one excess Al atom in hydrogenated a-SiCN at 39 at.% H, charge state +1, E$_F$ at midgap, averaged over the lowest-energy site of each cell
functional: DD-PBE0 on r2SCAN geometries
remark: not checked against measurements; the glass is a bond-switching model; the glass settled further in some cells
solution energy (against a free Al atom): -3.25 eV

Al$_3$Sc in Pm$\bar{3}$m, interstitial Cl, ground-state site, Cl source gas: Cl$_2$
functional: RPBE on rescaled r2SCAN geometries
remark: not checked against measurements
solution energy (without zero-point energy): 3.40 eV
solution energy (with zero-point energy from r2SCAN): 3.42 eV

hydrogenated amorphous SiCN with 39 atomic percent hydrogen (simulated as Si$_{36}$N$_{22}$C$_{28}$H$_{54}$), one CO2 molecule, site of lowest insertion energy in one supercell, nearest atom of the unperturbed glass 2.51 Å from its center, tightest contact O–H 2.20 Å
functional: PBE0-D3(BJ) on r2SCAN+rVV10 geometries
remark: not checked against measurements; the glass is a bond-switching model; for the intact gas, which may also react with the glass
solution energy (from the free gas, negative if bound): -0.53 eV

Ni in Fm$\bar{3}$m, H–vacancy complex, ferromagnetic, H with 5 Ni neighbors, vacancy formation included, H referenced to gas-phase H$_2$
functional: RPBE
remark: not checked against measurements
solution energy (without zero-point energy): 1.36 eV
solution energy (with zero-point energy): 1.36 eV

Ti$_2$CN in I4$_1$/amd, interstitial H, most favorable position, H 1-fold coordinated by C, with respect to H in gaseous H$_2$
functional: RPBE on rescaled r2SCAN geometries
remark: not checked against measurements
solution energy (without zero-point energy): 1.66 eV
solution energy (with zero-point energy from r2SCAN): 1.84 eV

Hf in P6$_3$/mmc, interstitial O, energetically favored site, oxygen surrounded by 6 Hf, supplied by H$_2$O decomposition giving off H$_2$
functional: r2SCAN+rVV10 on rescaled r2SCAN geometries
remark: the same calculation in r2SCAN missed its lab check on heats of solution
solution energy (without zero-point energy): -3.66 eV
solution energy (with zero-point energy from r2SCAN): -3.89 eV

Ni$_3$Al in Pm$\bar{3}$m, boron trapped by the aluminum vacancy, 8-fold Ni-coordinated B, relative to the defect-free host, chemical potentials of α-rhombohedral B and pure Al
functional: PBEsol on rescaled r2SCAN geometries
remark: not checked against measurements; run without spin, though r2SCAN would give the crystal moments
solution energy (without zero-point energy): 2.39 eV

Mo3Si in Pm-3n, interstitial H, most stable site, H next to 4 Mo, H taken from H2 gas
functional: r²SCAN
remark: not checked against measurements
solution energy (without zero-point energy): 1.03 eV
solution energy (with zero-point energy): 1.17 eV

a-SiOC (9 at.% C, H-free, Si$_{42}$C$_{10}$O$_{64}$ supercell), one NO molecule, site of lowest insertion energy in one supercell, nearest atom of the unperturbed glass 3.12 Å from its center, tightest contact N–O 2.96 Å
functional: PBE0-D3(BJ) on r2SCAN+rVV10 geometries
remark: not checked against measurements; the glass is a bond-switching model; the search can miss sites where the gas takes an electron or reacts
solution energy (from the free gas, negative if bound): -0.28 eV

Ir_i in amorphous W$_{50}$Si$_{20}$N$_{30}$, relaxed from the largest voids, site-averaged
functional: r²SCAN
remark: not checked against measurements; a learned potential made the glass
solution energy (against bulk Ir): 0.38 eV

extra Ru atom in organosilicate glass (SiCOH) with one methyl group to three Si, charge state +2, E$_F$ at midgap, averaged over the lowest-energy site of each cell
functional: DD-PBE0 on r2SCAN geometries
remark: not checked against measurements; the glass is a bond-switching model; this method may prefer other sites
solution energy (against a free Ru atom): 0.11 eV

Mo_i in amorphous HfAl$_2$O$_5$, charge state +1, E$_F$ at midgap, averaged over the lowest-energy site of each cell
functional: DD-PBE0 on r2SCAN geometries
remark: not checked against measurements; a learned potential made the glass; charge or spin leaves the guest in some cells; the glass settled further in some cells
solution energy (against a free Mo atom): -2.23 eV

NiAl in Pm$\bar{3}$m, Al-site Fe
functional: r²SCAN
remark: not checked against measurements
solution energy (against bulk Fe and bulk Al): 1.40 eV

Ti$_5$Si$_3$ in P6$_3$/mcm, Ti-site Ta, most favorable crystallographically distinct site
functional: r²SCAN
remark: not checked against measurements
solution energy (against bulk Ta and bulk Ti): 0.30 eV

TiSi$_2$ in Fddd, interstitial Rh
functional: PBEsol on r2SCAN geometries
remark: not checked against measurements
solution energy (against bulk Rh): 1.79 eV

TaSi2 in P6222, Mg on Ta's site
functional: optB86b-vdW on r2SCAN geometries
remark: not checked against measurements
solution energy (against bulk Mg and bulk Ta): 2.49 eV